Calculated properties

Compound  Space group  System  Functional  Remark  Result
Ga atom dissolved interstitially in amorphous Si4O5N2  -  energetically preferred site of each cell, arithmetic mean over cells  r2SCAN  not checked against measurements; a learned potential made the glass; charge or spin leaves the guest in some cells; inside a band  transition level above valence band (+3/+2) -0.19 eV
4H-silicon carbide  P63mc, #186  B_C-N_C pair, ground-state structure at each charge state q  HSE06  its two charges lie on unlike sites or axes; not checked against measurements  transition level above valence band (+1/0) 0.29 eV; pressure coefficient of the transition level's height above the valence band (+1/0) 2 meV/GPa; pressure coefficient of the transition level's depth below the conduction band (+1/0) 1 meV/GPa
O-site N dopant in a-InGaZnO4  -  O site originally coordinated by two Ga at 1.85 and 1.86 Å and one Zn at 2.11 Å  r2SCAN  a learned potential made the glass; not checked against measurements, and a related check on crystals missed; one site in one model; includes a lasting rearrangement of the glass  transition level above valence band (+1/-1) 0.68 eV
monoclinic hafnia  P21/c, #14  Li_Hf, ground-state structure at each charge state q  HSE06  not checked against measurements  transition level above valence band (-1/-3) 1.72 eV; pressure coefficient of the transition level's height above the valence band (-1/-3) 14 meV/GPa; pressure coefficient of the transition level's depth below the conduction band (-1/-3) -14 meV/GPa